r²SCAN shifted to the HSE06 gap run on RbY₃F₁₀ in P6₃mc finished: energy at which direct absorption first reaches 1 per micrometre = 9.72 eV, calculated energy difference ΔE (absorption onset minus band gap) = 0.23 eV, energy at which direct absorption first reaches 10 per micrometre = 10.09 eV, 589 nm absorption coefficient due to k-conserving transitions = 0.00 per μm, ideal solar cell efficiency η (thickness L = 0.5 μm, direct absorption) = 0.0 %
r²SCAN+rVV10 shifted to the HSE06 gap run on Dy(OH)₂Cl in P2₁/m (remark: 4f levels left out) finished: energy at which direct absorption first reaches 1 per micrometre = 7.09 eV, calculated energy difference ΔE (absorption onset minus band gap) = 0.83 eV, energy at which direct absorption first reaches 10 per micrometre = 7.41 eV, 589 nm absorption coefficient due to k-conserving transitions = 0.00 per μm, ideal solar cell efficiency η (thickness L = 0.5 μm, direct absorption) = 0.0 %
r²SCAN+U+rVV10 shifted to the HSE06 gap run on Mn(SO₄)₂·2H₂O in P1̄ finished: energy at which direct absorption first reaches 1 per micrometre = 3.11 eV, calculated energy difference ΔE (absorption onset minus band gap) = 0.05 eV, energy at which direct absorption first reaches 10 per micrometre = 3.32 eV, 589 nm absorption coefficient due to k-conserving transitions = 0.00 per μm, ideal solar cell efficiency η (thickness L = 0.5 μm, direct absorption) = 3.4 %
r²SCAN shifted to the HSE06 gap run on BaLaAlO4 in P21/m finished: energy at which direct absorption first reaches 1 per micrometre = 5.56 eV, calculated energy difference ΔE (absorption onset minus band gap) = 0.11 eV, energy at which direct absorption first reaches 10 per micrometre = 6.34 eV, 589 nm absorption coefficient due to k-conserving transitions = 0.00 per μm, ideal solar cell efficiency η (thickness L = 0.5 μm, direct absorption) = 0.0 %
r²SCAN shifted to the HSE06 gap run on Mg₂Zn₃SeS₄ in I4̄m2 finished: energy at which direct absorption first reaches 1 per micrometre = 3.56 eV, calculated energy difference ΔE (absorption onset minus band gap) = 0.03 eV, energy at which direct absorption first reaches 10 per micrometre = 4.71 eV, 589 nm absorption coefficient due to k-conserving transitions = 0.00 per μm, ideal solar cell efficiency η (thickness L = 0.5 μm, direct absorption) = 1.0 %
r²SCAN+U shifted to the HSE06 gap run on Cs₂TlVOF₅ in I4mm finished: energy at which direct absorption first reaches 1 per micrometre = 5.62 eV, calculated energy difference ΔE (absorption onset minus band gap) = 1.43 eV, energy at which direct absorption first reaches 10 per micrometre = 6.62 eV, 589 nm absorption coefficient due to k-conserving transitions = 0.00 per μm, ideal solar cell efficiency η (thickness L = 0.5 μm, direct absorption) = 0.0 %
r²SCAN+U shifted to the HSE06 gap run on CaMn₂O₄ in P2₁/m finished: energy at which direct absorption first reaches 1 per micrometre = 3.37 eV, calculated energy difference ΔE (absorption onset minus band gap) = 0.05 eV, energy at which direct absorption first reaches 10 per micrometre = 5.03 eV, 589 nm absorption coefficient due to k-conserving transitions = 0.00 per μm, ideal solar cell efficiency η (thickness L = 0.5 μm, direct absorption) = 1.7 %
r²SCAN shifted to the HSE06 gap run on CdPdNpO₆ in P3̄1c finished: energy at which direct absorption first reaches 1 per micrometre = 2.80 eV, calculated energy difference ΔE (absorption onset minus band gap) = 0.00 eV, energy at which direct absorption first reaches 10 per micrometre = 3.14 eV, 589 nm absorption coefficient due to k-conserving transitions = 0.00 per μm, ideal solar cell efficiency η (thickness L = 0.5 μm, direct absorption) = 7.1 %
r²SCAN shifted to the HSE06 gap run on LaIrH6 in R-3m finished: energy at which direct absorption first reaches 1 per micrometre = 3.32 eV, calculated energy difference ΔE (absorption onset minus band gap) = 0.01 eV, energy at which direct absorption first reaches 10 per micrometre = 3.47 eV, 589 nm absorption coefficient due to k-conserving transitions = 0.00 per μm, ideal solar cell efficiency η (thickness L = 0.5 μm, direct absorption) = 2.2 %
r²SCAN shifted to the HSE06 gap run on K₄BaV₆O₁₈ in R3c finished: energy at which direct absorption first reaches 1 per micrometre = 4.65 eV, calculated energy difference ΔE (absorption onset minus band gap) = 0.02 eV, energy at which direct absorption first reaches 10 per micrometre = 4.73 eV, 589 nm absorption coefficient due to k-conserving transitions = 0.00 per μm, ideal solar cell efficiency η (thickness L = 0.5 μm, direct absorption) = 0.0 %
r²SCAN+rVV10 shifted to the HSE06 gap run on CsLiSrCl₄ in P2₁/m finished: energy at which direct absorption first reaches 1 per micrometre = 6.78 eV, calculated energy difference ΔE (absorption onset minus band gap) = 0.28 eV, energy at which direct absorption first reaches 10 per micrometre = 7.48 eV, 589 nm absorption coefficient due to k-conserving transitions = 0.00 per μm, ideal solar cell efficiency η (thickness L = 0.5 μm, direct absorption) = 0.0 %
r²SCAN shifted to the HSE06 gap run on Y6WO12 in R-3 finished: energy at which direct absorption first reaches 1 per micrometre = 4.63 eV, calculated energy difference ΔE (absorption onset minus band gap) = 0.07 eV, energy at which direct absorption first reaches 10 per micrometre = 5.15 eV, 589 nm absorption coefficient due to k-conserving transitions = 0.00 per μm, ideal solar cell efficiency η (thickness L = 0.5 μm, direct absorption) = 0.0 %
r²SCAN shifted to the HSE06 gap run on KMg(NH)(NH2) in Pnma finished: energy at which direct absorption first reaches 1 per micrometre = 3.27 eV, calculated energy difference ΔE (absorption onset minus band gap) = 0.16 eV, energy at which direct absorption first reaches 10 per micrometre = 4.94 eV, 589 nm absorption coefficient due to k-conserving transitions = 0.00 per μm, ideal solar cell efficiency η (thickness L = 0.5 μm, direct absorption) = 2.2 %
r²SCAN shifted to the HSE06 gap run on Ba₂LaBiO₆ in I4/m finished: energy at which direct absorption first reaches 1 per micrometre = 4.12 eV, calculated energy difference ΔE (absorption onset minus band gap) = 0.58 eV, energy at which direct absorption first reaches 10 per micrometre = 4.34 eV, 589 nm absorption coefficient due to k-conserving transitions = 0.00 per μm, ideal solar cell efficiency η (thickness L = 0.5 μm, direct absorption) = 0.0 %
r²SCAN+rVV10 shifted to the HSE06 gap run on RbMgInCl₆ in P312 finished: energy at which direct absorption first reaches 1 per micrometre = 5.38 eV, calculated energy difference ΔE (absorption onset minus band gap) = 0.05 eV, energy at which direct absorption first reaches 10 per micrometre = 5.70 eV, 589 nm absorption coefficient due to k-conserving transitions = 0.00 per μm, ideal solar cell efficiency η (thickness L = 0.5 μm, direct absorption) = 0.0 %
r²SCAN+rVV10 shifted to the HSE06 gap run on AgMg₂AlSe₄ in I4̄2m finished: energy at which direct absorption first reaches 1 per micrometre = 3.08 eV, calculated energy difference ΔE (absorption onset minus band gap) = 0.17 eV, energy at which direct absorption first reaches 10 per micrometre = 4.16 eV, 589 nm absorption coefficient due to k-conserving transitions = 0.00 per μm, ideal solar cell efficiency η (thickness L = 0.5 μm, direct absorption) = 4.0 %
r²SCAN+rVV10 shifted to the HSE06 gap run on Na3Bi2Cl9 in P321 finished: energy at which direct absorption first reaches 1 per micrometre = 4.33 eV, calculated energy difference ΔE (absorption onset minus band gap) = 0.15 eV, energy at which direct absorption first reaches 10 per micrometre = 4.37 eV, 589 nm absorption coefficient due to k-conserving transitions = 0.00 per μm, ideal solar cell efficiency η (thickness L = 0.5 μm, direct absorption) = 0.0 %
r²SCAN+rVV10 shifted to the HSE06 gap run on AuPClF₃ in Pnma finished: energy at which direct absorption first reaches 1 per micrometre = 4.56 eV, calculated energy difference ΔE (absorption onset minus band gap) = 0.36 eV, energy at which direct absorption first reaches 10 per micrometre = 4.65 eV, 589 nm absorption coefficient due to k-conserving transitions = 0.00 per μm, ideal solar cell efficiency η (thickness L = 0.5 μm, direct absorption) = 0.0 %
r²SCAN+rVV10 shifted to the HSE06 gap run on LiH₂At in Cmcm finished: energy at which direct absorption first reaches 1 per micrometre = 5.35 eV, calculated energy difference ΔE (absorption onset minus band gap) = 0.22 eV, energy at which direct absorption first reaches 10 per micrometre = 5.48 eV, 589 nm absorption coefficient due to k-conserving transitions = 0.00 per μm, ideal solar cell efficiency η (thickness L = 0.5 μm, direct absorption) = 0.0 %
r²SCAN+U+rVV10 shifted to the HSE06 gap run on RbSn₂VF₈ in P1̄ finished: energy at which direct absorption first reaches 1 per micrometre = 3.38 eV, calculated energy difference ΔE (absorption onset minus band gap) = 0.12 eV, energy at which direct absorption first reaches 10 per micrometre = 5.88 eV, 589 nm absorption coefficient due to k-conserving transitions = 0.00 per μm, ideal solar cell efficiency η (thickness L = 0.5 μm, direct absorption) = 0.6 %
r²SCAN shifted to the HSE06 gap run on KGdCu2F8 in I422 finished: energy at which direct absorption first reaches 1 per micrometre = 5.62 eV, calculated energy difference ΔE (absorption onset minus band gap) = 0.06 eV, energy at which direct absorption first reaches 10 per micrometre = 5.75 eV, 589 nm absorption coefficient due to k-conserving transitions = 0.00 per μm, ideal solar cell efficiency η (thickness L = 0.5 μm, direct absorption) = 0.0 %
r²SCAN shifted to the HSE06 gap run on Sr₂BiIn₃O₈ in R3m finished: energy at which direct absorption first reaches 1 per micrometre = 3.55 eV, calculated energy difference ΔE (absorption onset minus band gap) = 0.03 eV, energy at which direct absorption first reaches 10 per micrometre = 4.09 eV, 589 nm absorption coefficient due to k-conserving transitions = 0.00 per μm, ideal solar cell efficiency η (thickness L = 0.5 μm, direct absorption) = 1.0 %
r²SCAN+U shifted to the HSE06 gap run on KBaUBr₆ in P3̄1c finished: energy at which direct absorption first reaches 1 per micrometre = 3.20 eV, calculated energy difference ΔE (absorption onset minus band gap) = 0.00 eV, energy at which direct absorption first reaches 10 per micrometre = 3.50 eV, 589 nm absorption coefficient due to k-conserving transitions = 0.00 per μm, ideal solar cell efficiency η (thickness L = 0.5 μm, direct absorption) = 2.3 %
r²SCAN+rVV10 shifted to the HSE06 gap run on C₂₆H₃₈Cl₂N₂O₄Ru₂ in P1̄ finished: energy at which direct absorption first reaches 1 per micrometre = 3.34 eV, calculated energy difference ΔE (absorption onset minus band gap) = 0.02 eV, energy at which direct absorption first reaches 10 per micrometre = 4.55 eV, 589 nm absorption coefficient due to k-conserving transitions = 0.00 per μm, ideal solar cell efficiency η (thickness L = 0.5 μm, direct absorption) = 1.5 %
r²SCAN+rVV10 shifted to the HSE06 gap run on C10H13ClN4O in Cc finished: energy at which direct absorption first reaches 1 per micrometre = 4.06 eV, calculated energy difference ΔE (absorption onset minus band gap) = 0.04 eV, energy at which direct absorption first reaches 10 per micrometre = 4.07 eV, 589 nm absorption coefficient due to k-conserving transitions = 0.00 per μm, ideal solar cell efficiency η (thickness L = 0.5 μm, direct absorption) = 0.0 %
r²SCAN shifted to the HSE06 gap run on PbMgZnF6 in P-31c finished: energy at which direct absorption first reaches 1 per micrometre = 6.46 eV, calculated energy difference ΔE (absorption onset minus band gap) = 0.31 eV, energy at which direct absorption first reaches 10 per micrometre = 6.62 eV, 589 nm absorption coefficient due to k-conserving transitions = 0.00 per μm, ideal solar cell efficiency η (thickness L = 0.5 μm, direct absorption) = 0.0 %
r²SCAN+rVV10 shifted to the HSE06 gap run on HoSCl in Pmmn (remark: 4f levels left out) finished: energy at which direct absorption first reaches 1 per micrometre = 4.39 eV, calculated energy difference ΔE (absorption onset minus band gap) = 0.57 eV, energy at which direct absorption first reaches 10 per micrometre = 4.47 eV, 589 nm absorption coefficient due to k-conserving transitions = 0.00 per μm, ideal solar cell efficiency η (thickness L = 0.5 μm, direct absorption) = 0.0 %
r²SCAN shifted to the HSE06 gap run on Li₅PuO₅ in C2/m finished: energy at which direct absorption first reaches 1 per micrometre = 3.14 eV, calculated energy difference ΔE (absorption onset minus band gap) = 0.06 eV, energy at which direct absorption first reaches 10 per micrometre = 5.01 eV, 589 nm absorption coefficient due to k-conserving transitions = 0.00 per μm, ideal solar cell efficiency η (thickness L = 0.5 μm, direct absorption) = 1.7 %
r²SCAN shifted to the HSE06 gap run on Ca4Nb2O9 in P21/c finished: energy at which direct absorption first reaches 1 per micrometre = 5.05 eV, calculated energy difference ΔE (absorption onset minus band gap) = 0.10 eV, energy at which direct absorption first reaches 10 per micrometre = 5.24 eV, 589 nm absorption coefficient due to k-conserving transitions = 0.00 per μm, ideal solar cell efficiency η (thickness L = 0.5 μm, direct absorption) = 0.0 %
r²SCAN shifted to the HSE06 gap run on K₂Ti(O₂)F₄·H₂O in P2₁/c finished: energy at which direct absorption first reaches 1 per micrometre = 4.52 eV, calculated energy difference ΔE (absorption onset minus band gap) = 0.01 eV, energy at which direct absorption first reaches 10 per micrometre = 4.56 eV, 589 nm absorption coefficient due to k-conserving transitions = 0.00 per μm, ideal solar cell efficiency η (thickness L = 0.5 μm, direct absorption) = 0.0 %
r²SCAN+U shifted to the HSE06 gap run on Bi₂CoSnO₆ in P2₁/c finished: energy at which direct absorption first reaches 1 per micrometre = 3.87 eV, calculated energy difference ΔE (absorption onset minus band gap) = 0.08 eV, energy at which direct absorption first reaches 10 per micrometre = 4.16 eV, 589 nm absorption coefficient due to k-conserving transitions = 0.00 per μm, ideal solar cell efficiency η (thickness L = 0.5 μm, direct absorption) = 0.1 %
r²SCAN shifted to the HSE06 gap run on TbTmS₄ in Cm (remark: 4f levels left out) finished: energy at which direct absorption first reaches 1 per micrometre = 3.19 eV, calculated energy difference ΔE (absorption onset minus band gap) = 0.37 eV, energy at which direct absorption first reaches 10 per micrometre = 3.57 eV, 589 nm absorption coefficient due to k-conserving transitions = 0.00 per μm, ideal solar cell efficiency η (thickness L = 0.5 μm, direct absorption) = 2.7 %